HfCo2NiSi5 (space group P3m1), neutral N_i, simulation box of 36 atoms / DFT-PBEsol / density of states within about 0.4 eV of the Fermi level: 0.389 states/eV per atom
Ga2AlN2As (space group Imm2) / r2SCAN+D4 / density of states within about 0.4 eV of the Fermi level: 0.077 states/eV per atom
YIn3 (space group C2/m), neutral In_Y (site 2 of 2), simulation box of 36 atoms / DFT-HSE06 / density of states within about 0.4 eV of the Fermi level: 0.367 states/eV per atom
Zr2AgIn (space group P4/mmm), neutral O interstitial, 32-atom cell / DFT-HSE06 / density of states within about 0.4 eV of the Fermi level: 0.612 states/eV per atom
D024 ZrPt3 (space group P63/mmc), Y substituting for Zr (site 2 of 2), 1 in 8 / DFT-HSE06 / density of states within about 0.4 eV of the Fermi level: 0.226 states/eV per atom
La2Ni4AgSi3 (space group P-4m2), neutral Si_Ni (site 2 of 3), simulation box of 30 atoms / DFT-HSE06 / density of states within about 0.4 eV of the Fermi level: 0.439 states/eV per atom
ordered SrPd2Sn0.5Ge1.5 (space group P-4m2) / r2SCAN+SOC / density of states within about 0.4 eV of the Fermi level: 0.468 states/eV per atom
Ni2VP3 (space group Pmc21) / DFT-r2SCAN / density of states within about 0.4 eV of the Fermi level: 0.419 states/eV per atom
TiNiSi4 (space group C2/m) / DFT (LDA) / density of states within about 0.4 eV of the Fermi level: 0.361 states/eV per atom
Ti2Co3Al3 (space group P4mm) / r2SCAN+rVV10 / density of states within about 0.4 eV of the Fermi level: 0.571 states/eV per atom
Ti8AlC4 (space group C2/m), neutral H_i, simulation box of 26 atoms / TM / density of states within about 0.4 eV of the Fermi level: 0.549 states/eV per atom
ordered Hf0.6Ti0.4N (space group I4/mmm), neutral V_Hf (site 2 of 2), simulation box of 50 atoms / DFT-r2SCAN / density of states within about 0.4 eV of the Fermi level: 0.340 states/eV per atom
ScNb2Al (space group P4/mmm) / r2SCAN+D3(BJ) / density of states within about 0.4 eV of the Fermi level: 0.794 states/eV per atom
Sc5Ga2Te (space group Fmmm), Al_Ga, 1 out of 8 / DFT (LDA) / density of states within about 0.4 eV of the Fermi level: 1.192 states/eV per atom
Ru2Co5Ni3 (space group P3m1), Fe_Co (next to 9 Co and 3 Ru), with 20% iron / OFR2 / density of states within about 0.4 eV of the Fermi level: 1.180 states/eV per atom / spin polarisation near the Fermi level: -31.13 % / largest spin moment on one atom: 1.782 μB
Y3ZrRh4 (space group P4/mmm), Sr_Y (14-fold site), 1 out of 12 / r2SCAN+rVV10+SOC / density of states within about 0.4 eV of the Fermi level: 0.515 states/eV per atom